rhombohedral Co2Pt2Ni3(11-20) surface [R3m, no. 160], 6.5 Å film
functional: PBEsol
magnetic moment: 0.94 μB/atom

tetragonal LiSr2RuO6 [I4/m, no. 87]
functional: PBEsol
magnetic moment: 0.03 μB/atom

Mn2Co3Al [Cmmm], (010) surface, 5.9 Å film
functional: HSE06
magnetic moment: 2.07 μB/atom

Heusler TaCo2Ga(110) surface, 6.2 Å film
functional: WC
magnetic moment: 0.00 μB/atom

rhombohedral PtNi3 [R-3m, no. 166]
functional: HSE06
magnetic moment: 0.68 μB/atom
observed: Ni0.75Pt0.25 (alloy): saturation moment per atom = 0.44 μB

orthorhombic perovskite ScVO3(001) surface, 5.0 Å film
functional: HSE06
magnetic moment: 0.40 μB/atom

monoclinic MnFe5Ni6(100) surface [C2/m, no. 12], 6.1 Å film
functional: r2SCAN
magnetic moment: 1.91 μB/atom

Na6CrFeSi2C2O14 [Pm]
functional: BEEF-vdW
remark: not the ground state
magnetic moment: 0.31 μB/atom

monoclinic Co5Pt2(100) surface [C2/m, no. 12], 8.0 Å film
functional: PBEsol
magnetic moment: 1.43 μB/atom

MoInO4 [P21/c]
functional: BLYP
magnetic moment: 0.09 μB/atom

Rb2MnHgCl6 [Fm-3m], (100) surface, 14.4 Å film
functional: HISS
remark: not the ground state
magnetic moment: 0.50 μB/atom

V5MoFe4 [P4/mmm], (110) surface, 8.2 Å film
functional: r2SCAN
remark: doubtful
magnetic moment: 0.12 μB/atom

trigonal RbFeO6I(11-20) surface [P312, no. 149], 5.0 Å film
functional: r2SCAN
magnetic moment: 0.44 μB/atom

tetragonal Mn4FePtNi4 [P4/m, no. 83]
functional: r2SCAN
magnetic moment: 2.22 μB/atom

tetragonal Cs4RhO4(100) surface [I4/m, no. 87], 12.9 Å film
functional: r2SCAN
remark: not the ground state; doubtful: two programs disagree under PBEsol
magnetic moment: 0.33 μB/atom

Ca4FeMnNiC5 [Cm]
functional: PBEsol
magnetic moment: 0.25 μB/atom

tetragonal MnRu5Al4(110) surface [P4/mmm, no. 123], 4.2 Å film
functional: PBEsol+SOC
magnetic moment: 0.37 μB/atom

CoCu5Al [I4mm], (100) surface, 3.9 Å film
functional: HSE06
magnetic moment: 0.30 μB/atom

tetragonal FeRhNi2(100) surface [I4/mmm, no. 139], 8.9 Å film
functional: LDA
magnetic moment: 1.20 μB/atom

Co4Pd3Mn2 [C2/m]
functional: r2SCAN
magnetic moment: 1.76 μB/atom

monoclinic Mn2Ta2O7(010) surface [C2/m, no. 12], 8.9 Å film
functional: r2SCAN
remark: not the ground state
magnetic moment: 0.91 μB/atom

rutile VO2(110) surface, 9.6 Å film
functional: PBEsol
magnetic moment: 0.33 μB/atom

UIr2Ge2 [P4/nmm], (100) surface, 6.2 Å film
functional: r2SCAN
remark: not the ground state
magnetic moment: 0.41 μB/atom

B2 SmTl(110) surface, 5.5 Å film
functional: PBEsol
magnetic moment: 3.05 μB/atom